formula & symmetry & functional & result \\
\hline
monoclinic BaNb$_2$O$_6$ & Cm, No. 8 & r²SCAN & maximum thickness-shear electromechanical coupling coefficient k² 74.9 % \\
LiYMgWN4 & Pc & PBEsol & maximum thickness-shear electromechanical coupling coefficient k² 41.1 %; largest transverse piezoelectric stress coefficient e$_{31}$,f of a film clamped in plane 2.21 C/m2; maximum energy harvesting figure of merit e$_{31}$,f²/ε 32.2 GPa \\
monoclinic KMgPO$_4$ & P2$_1$, No. 4 & r²SCAN & maximum thickness-shear electromechanical coupling coefficient k² 11.3 % \\
hexagonal Fe(IO$_3$)$_3$ & P6$_3$, No. 173 & PBEsol+U & maximum thickness-shear electromechanical coupling coefficient k² 37.1 %; largest transverse piezoelectric stress coefficient e$_{31}$,f of a film clamped in plane 0.34 C/m2; maximum energy harvesting figure of merit e$_{31}$,f²/ε 0.7 GPa \\